Computed values

A surface Ta atom (bonded to 4 N, and to N of the adsorbate; 0.6 Å below the adsorbate-free surface's top heavy atom) beside reacted trisilylamine (split into SiH2 (on N and Ta), 3 × H (on Ta) and H4NSi2 (on N and Ta)) on clean c-TaN(100) with a distorted structure (adsorbed at an areal density of 0.65/nm²) was studied in r2SCAN+rVV10 (remark: the thin slab distorts; the surface is metastable, as it has a lower form; other products may be lower), where its smallest bonded Ta–N distance equals 2.15 Å, its longest Ta–N bond length equals 2.43 Å and its tantalum–nitrogen bond distance to the adsorbate equals 2.13 Å. A Ta atom (in C8H24N4Ta; bonded to 4 N, and to O of the surface) of reacted Ta(NMe2)5 (split into C8H24N4Ta (on Al and O) and C2H6N (on Al)) on bare α-Al$_{2}$O$_{3}$ (0001) substrate (adsorbed at an areal density of 0.73/nm²) was studied in r2SCAN+rVV10 (remark: other products may be lower), where its smallest bonded Ta–N distance equals 1.90 Å, its longest Ta–N bond length equals 2.19 Å, its bond length between adsorbate Ta and surface O equals 2.10 Å and its Δz above the uppermost heavy atom of the adsorbate-free surface equals 2.3 Å. A Ta atom (bonded to 4 N) of gaseous (tert-butylimido)tris(dimethylamido)tantalum (Ta(NtBu)(NMe2)3) (isolated, in vacuum) was studied in r2SCAN+rVV10, where its smallest bonded Ta–N distance equals 1.78 Å and its longest Ta–N bond length equals 2.00 Å. A Ta atom (in C6H20N4Ta; bonded to 4 N, and to N of the surface) of the adsorbed product of the step N-Ta(NMe2)4* + NH3 → N-Ta(NH2)(NMe2)3* + HNMe2 (earlier: Ta(NMe2)5 binds at N-H and loses NMe2 as HNMe2) on β-Si3N4(0001) with 6.0 NH2 and 6.0 NH per nm² (coverage 0.67 per nm²) was studied in r2SCAN+rVV10 (remark: the product may have lower forms), where its smallest bonded Ta–N distance equals 2.02 Å, its longest Ta–N bond length equals 2.06 Å, its bond length between adsorbate Ta and surface N equals 2.00 Å and its Δz above the uppermost heavy atom of the adsorbate-free surface equals 2.1 Å.